crystal	symmetry	case	functional	remark	result
WO<sub>3</sub>	No. 14	tungsten-site vanadium	DD-RSH-CAM	less sure for a partly filled d or f shell; this method missed its lab check	charge-state transition level (+2/+3) referenced to the VBM 1.34 eV; charge-state transition level (+2/+3) under the CBM 2.52 eV
zircon-type HfSiO<sub>4</sub>	-	Ti<sub>i</sub>	r2SCAN with HSE06 band edges	a lower state may be missing; less sure for a partly filled d or f shell; an unsure finite-size correction; the host's gap may be too narrow	charge-state transition level (+3/+4) referenced to the VBM 2.24 eV; charge-state transition level (+3/+4) under the CBM 5.00 eV; charge-state transition level (+2/+3) referenced to the VBM 3.37 eV; charge-state transition level (+2/+3) under the CBM 3.87 eV
bixbyite In2O3	Ia-3	C on O's site, net spin 1 μB at charge +5 and 0 μB at charge +4, in a metastable form at charge +4	HISS	it has rearranged away from the named sites; one charge is never the lowest (negative U); the same atoms are lower as another defect; an unsure charge correction; this method missed its lab check	charge-state transition level (+4/+5) referenced to the VBM 2.06 eV; charge-state transition level (+4/+5) under the CBM 1.49 eV
baddeleyite-type HfO<sub>2</sub>	-	Sc<sub>Hf</sub>-V<sub>O</sub> pair, 3-fold Hf-coordinated O site, mean distance 2.08 Å, total magnetic moment 0 μB for q = +1 and 1 μB for q = 0, metastable configuration for q = 0	HISS	this method missed its lab check	charge-state transition level (0/+1) referenced to the VBM 4.72 eV; donor ionization energy (0/+1) 1.85 eV
InAl3As4	P-43m	Rh on Al's site, an ordered alloy	r2SCAN with HSE06 band edges + a polaron self-interaction correction	less sure for a partly filled d or f shell; may be too deep; a charge may not be stable	charge-state transition level (0/+1) referenced to the VBM 0.65 eV; donor ionization energy (0/+1) 1.50 eV
In<sub>3</sub>AlAs<sub>4</sub>	No. 215	Pd<sub>Al</sub>, ordered phase of the alloy	r2SCAN+rVV10 with HSE06 band edges	spin-orbit coupling matters here, and is left out; less sure for a partly filled d or f shell; a charge may not be stable	charge-state transition level (+1/+2) referenced to the VBM 0.04 eV; charge-state transition level (+1/+2) under the CBM 1.00 eV
BiSbTe3	P2/m	Sn on Sb's site, an ordered alloy	HSE06 + a hydrogenic model with r2SCAN's band mass	an unsure finite-size correction; spin-orbit coupling matters here, and is left out; this method missed its lab check	acceptor ionization energy (−1/0) 0.00 eV; charge-state transition level (−1/0) under the CBM 0.63 eV
HfZrO<sub>4</sub>	No. 2	Li<sub>Zr</sub>, ordered phase of the alloy	r2SCAN with HSE06 band edges + a polaron self-interaction correction	a charge may not be stable; the host's gap may be too narrow; the carriers probably lie mostly on the host's atoms	charge-state transition level (−2/−1) referenced to the VBM 1.55 eV; charge-state transition level (−2/−1) under the CBM 3.83 eV